Computed values

rhombohedral Ge$_3$Si$_3$N$_8$ [#166], +1.5% biaxial strain in the (0001) plane, other dimensions held | PBE+D3(BJ) | mean electron mass 0.32 electron masses
trigonal Sc$_2$GeSb$_2$Se$_7$ [#164] | PBEsol | mean electron mass 0.27 electron masses